Calculated properties

1. intermediate in the aqueous cleavage of the Si-Si bond of Si(SiH3)F2-SiH3 (a cluster model of silicon) by OH⁻, 1 further explicit water, etchant at 1 mol/L, associative path; at this point: adduct: B3LYP-D4/C-PCM Si-Si bond distance (bond to the leaving group) 2.358 Å, interatomic distance between Si and O in the new bond 1.690 Å, angle between the newly formed bond and the leaving-group bond 119 deg
2. second intermediate in the aqueous oxidation of the Si-Si bond of SiHF2-SiH3 (a cluster model of silicon) by H2O2 with F⁻, 3 further explicit waters, etchant at 1 mol/L, its parts already together, multistep oxidation; at this point: adduct: B3LYP-D4/C-PCM Si-Si bond distance (bond to the leaving group) 2.365 Å, interatomic distance between Si and O in the new bond 1.799 Å, angle between the newly formed bond and the leaving-group bond 86 deg
3. second intermediate (Int2) in aqueous F⁻ cleavage of the Si-Si bond in the Si(SiH3)(OH)2-SiH3 silicon cluster model, no further explicit waters, etchant at 1 mol/L, associative path; at this point: with the bond broken and a new group on the center: B3LYP-D4/C-PCM Si-Si bond distance (bond to the leaving group) 4.104 Å, interatomic distance between Si and F in the new bond 1.634 Å, angle between the newly formed bond and the leaving-group bond 107 deg
4. first saddle point on the aqueous pathway for Si-Si bond cleavage in SiH2(SiH3)-SiH3 (Si cluster model) by HF, 1 further explicit water, etchant at 1 mol/L, associative path; at this point: Si-F forms and H transfer: B3LYP-D4/C-PCM Si-Si bond distance (bond to the leaving group) 2.355 Å, imaginary-mode frequency νi (magnitude) 193 cm^-1, length of the forming Si–F bond 1.886 Å, angle of the bond being formed to the leaving-group bond 87 deg
5. intermediate in the aqueous cleavage of the Si-Si bond of SiHF2-SiH3 (a cluster model of silicon) by water (helped by H3PO4), 3 further explicit waters, etchant at 1 mol/L, associative path; at this point: adduct: B3LYP-D4/C-PCM Si-Si bond distance (bond to the leaving group) 2.354 Å, interatomic distance between Si and O in the new bond 1.706 Å, angle between the newly formed bond and the leaving-group bond 119 deg
6. first transition state in the aqueous oxidation of the Si-Si bond of Si(OH)3-Si(SiH3)3 (a cluster model of silicon) by peracetic acid, 3 further explicit waters, etchant at 1 mol/L, multistep oxidation; at this point: Si-O forms and H transfer: B3LYP-D4/C-PCM Si-Si bond distance (bond to the leaving group) 2.351 Å, imaginary-mode frequency νi (magnitude) 171 cm^-1, length of the forming Si–O bond 2.272 Å, angle of the bond being formed to the leaving-group bond 79 deg
7. first saddle point on the aqueous pathway for Si-Si bond cleavage in Si(OH)3-SiH2F (Si cluster model) by HF, 3 further explicit waters, etchant at 1 mol/L, associative path; at this point: Si-F forms and 2 H transfers: B3LYP-D4/C-PCM Si-Si bond distance (bond to the leaving group) 2.331 Å, imaginary-mode frequency νi (magnitude) 271 cm^-1, length of the forming Si–F bond 1.934 Å, angle of the bond being formed to the leaving-group bond 77 deg
8. fourth transition state in the aqueous cleavage of the Si-Si bond of SiH(SiH3)F-SiH3 (a cluster model of silicon) by NH2O⁻, 3 further explicit waters, etchant at 1 mol/L, associative path; at this point: H transfer: B3LYP-D4/C-PCM Si-Si bond distance (bond to the leaving group) 4.319 Å, imaginary-mode frequency νi (magnitude) 596 cm^-1